Simulation summary

According to r2SCAN+rVV10, the reaction Sn-O-H* + AlMe3 → Sn-O-AlMe2* + CH4 (next cycle's ligand exchange; following O-H* + SnCl4 → O-SnCl3* + HCl and then O-SnCl3* + H2O → O-SnCl2(OH)* + HCl and then O-SnCl2(OH)* + H2O → O-SnCl(OH)2* + HCl and then O-SnCl(OH)2* + H2O → O-Sn(OH)3* + HCl; the grafted Sn is bonded to one O and one OH of the surface) on α-cristobalite SiO2(101) with 4.9 single silanols per nm² (1.63 nm² cell) (remark: the starting surface has a lower form) has a theoretical band gap of the thin slab before the reaction step (surface states included) of 4.95 eV, a theoretical HOMO–LUMO gap of the thin slab at the TS (including surface states) of 3.40 eV and a theoretical band gap of the thin slab after the reaction step (surface states included, any gas-phase product removed) of 3.03 eV.